DFT results

ordered Ta0.5Nb1.5Se (C2/m, No. 12); r2SCAN meta-GGA (remark: metallic, and in good metals electrons carry most of the heat); bulk/shear modulus ratio: 2.13; compressional wave velocity: 4.85 km/s; sound velocity v_T (shear mode): 2.60 km/s; Debye velocity: 2.91 km/s; Θ_D: 326 K; glass limit of κ_lat: 0.79 W/mK
BaAg4Al6 (P-6m2, No. 187); r2SCAN meta-GGA; unscreened Drude plasma frequency ħω_p: 4.44 eV; minimum principal-axis bare plasma energy ħω_p,min: 3.81 eV; energy of the lowest-lying plasmon: 12.22 eV; plasmonic quality factor −ε_1/ε_2 at 633 nm: 0.58; solar absorptance α_s (opaque): 31 %; VLT (10 nm film): 21 %
HfMoAg (P4/nmm, No. 129); r2SCAN meta-GGA; Hf 5d contribution to N(E_F) in states per eV per Hf atom: 0.52; Mo 4d contribution to N(E_F) in states per eV per Mo atom: 0.33; Ag 4d contribution to N(E_F) in states per eV per Ag atom: 0.033
Ag6ZnGa5 (C2/m, No. 12); r2SCAN meta-GGA; imaginary part of the interband dielectric function at 3 eV: 7.6; imaginary part of the interband dielectric function at 5 eV: 4.4
Tl3Sm2HoTe6 (C2/m, No. 12); r²SCAN+rVV10; ⟨V_Bader⟩(Tl): 31.9 Å³; ⟨V_Bader⟩(Sm): 20.1 Å³; ⟨V_Bader⟩(Ho): 17.6 Å³; ⟨V_Bader⟩(Te): 43.6 Å³
La2ZnRuO6 (P21/m, No. 11); r²SCAN shifted to the HSE06 gap; static refractive index n(0): 2.47; high-frequency dielectric constant ε_∞: 6.08; index of refraction at 589 nm: 2.25; long-wavelength birefringence: 0.109; Δn at 589 nm: 0.604; direct absorption edge (α = 1 μm⁻¹): 1.87 eV
Mn2PtO6 (P321); r²SCAN+U; bulk elastic modulus: 225 GPa
Ca5Al3 (I4/mcm, No. 140); r2SCAN meta-GGA; ħω_p: 2.33 eV; RMS Fermi velocity: 3.34 ×10⁵ m/s; product of electrical resistivity ρ and carrier mean free path λ: 32.9 ×10⁻¹⁶ Ω m²; ω_p,min: 2.06 eV; largest principal value of ω_p: 2.80 eV; ρλ along the most favorable axis: 25.0 ×10⁻¹⁶ Ω m²
Sc5In (Amm2, No. 38); r2SCAN meta-GGA; ħω_p: 2.07 eV; RMS Fermi velocity: 2.11 ×10⁵ m/s; product of electrical resistivity ρ and carrier mean free path λ: 26.0 ×10⁻¹⁶ Ω m²; ω_p,min: 0.69 eV; largest principal value of ω_p: 2.66 eV; ρλ along the most favorable axis: 17.9 ×10⁻¹⁶ Ω m²
GdCrOS2 (C2/m, No. 12); r²SCAN shifted to the HSE06 gap; index of refraction at 589 nm along a principal axis tilted 26° from a: 2.90; n at 589 nm along the indicatrix axis 26° from the crystallographic c axis: 3.15; index of refraction for b-polarized light (589 nm): 3.33
CaYIrO6 (P-31c, No. 163); r2SCAN meta-GGA; elastic modulus c11: 215 GPa; elastic modulus c12: 110 GPa; elastic modulus c13: 65.2 GPa; elastic modulus c33: 82.0 GPa; elastic modulus c44: 50.6 GPa; elastic modulus c15: 7.6 GPa
LaHfNbO6 (P-31c, No. 163); r2SCAN meta-GGA; modulus of rigidity: 56.6 GPa; Young's modulus (Y): 150 GPa; Poisson ratio (ν): 0.32; D_calc: 6.53 g/cm^3; hydrostatic bulk modulus: 132 GPa; A^U: 0.89
AcAlNpO6 (P312, No. 149); r²SCAN+U; VBM offset between the two spin channels: 0.15 eV; CBM offset between the two spin channels: 0.20 eV
Cd3Mn5Cl16 (Cm); r²SCAN+U; average Cd Bader charge: 1.23 e; average Mn Bader charge: 1.47 e; average Cl Bader charge: -0.69 e
Sc2MnGe2 (P4/mbm); r2SCAN meta-GGA; mean ε2 over 800–2500 nm (interband only, no Drude term): 26
SrThP2 (R-3m, No. 166); HSE06 hybrid DFT; computed E_g: 0.89 eV